Simulation summary

When the reaction SbH3(g) → SbH2* + H* (dissociative adsorption) at the two atoms of one dimer (bare Si and bare Si) on otherwise Cl-passivated Si(001)-(2 × 1) surface (cell area 2.36 nm²) is calculated with r²SCAN+rVV10 (remark: not checked against measurements), the E_ads before reaction (negative = bound) is -1.13 eV and the E(product) − E(separated reactants) is -2.83 eV.
When the etch step (*O)3SiF + FNO(g) → (*O)2SiF2 + *ONO (FNO breaking the Si-O back bond) on hydroxylated low-cristobalite SiO₂(101) with 4.9 non-geminal silanols per nm² (1.63 nm² supercell) is calculated with ωB97M-V//r²SCAN+rVV10 with a CCSD(T) cluster correction (remark: not checked against measurements), the reactant adsorption energy before reaction (negative means binding) is -0.49 eV and the energy of the product relative to the separated reactants is 0.21 eV.
We ran r²SCAN+rVV10 on the reaction GaCl3(g) + H* → GaCl2* + HCl(g) (exchange with a surface group; the two bonds swap partners) at a surface Ge atom on H-terminated Ge(001)-(2×1) (2.56 nm² supercell) (remark: not checked against measurements) and found that its reactant adsorption energy (negative if bound) is -0.83 eV, its energy of reaction between isolated reactants and isolated products is 0.02 eV, its E(adsorbed products) − E(separated reactants), before desorption is -0.40 eV and its E_des (product) is 0.42 eV.
When the reaction SiH3CH3(g) + H* → SiH2CH3* + H2(g) (exchange with a surface group; the two bonds swap partners) at a surface Ge atom next to Si on H-terminated Si(001)-(2×1) (cell area 2.36 nm²) is calculated with HSE06-D3(BJ)//r²SCAN+rVV10 with a CCSD(T) cluster correction (remark: not checked against measurements), the E_ads before reaction (negative = bound) is -0.32 eV and the E(separated products) − E(separated reactants) is -0.35 eV.
When the reaction CH3(g) + H* → CH4(g) (abstraction by a radical) at a surface C atom on hydrogen-covered 4H-SiC(0001̄) (0.98 nm² supercell) is calculated with RPBE//r²SCAN+rVV10 (remark: not checked against measurements), the reactant adsorption energy (negative if bound) is 0.04 eV, the energy of reaction between isolated reactants and isolated products is -0.41 eV, the E(adsorbed products) − E(separated reactants), before desorption is -0.37 eV and the E_des (product) is -0.04 eV.
When the etch step (*N)2(*NH)Si(OH) + HF(g) → (*N)2(*NH)SiF + H2O(g) (HF replacing OH) on β-Si₃N₄(0001) with surface group densities of 6.0 nm⁻² for NH₂ and 6.0 nm⁻² for NH (cell area 1.50 nm²) is calculated with HSE06-D3(BJ)//r²SCAN+rVV10 with a ωB97M-V cluster correction (remark: not checked against measurements), the E_ads of the reactant (negative if bound) is -0.65 eV, the E(separated products) − E(separated reactants) is -0.23 eV, the reaction energy ΔE_r (free reactants to adsorbed products, desorption excluded) is -0.70 eV and the energy required to desorb the volatile reaction product is 0.48 eV.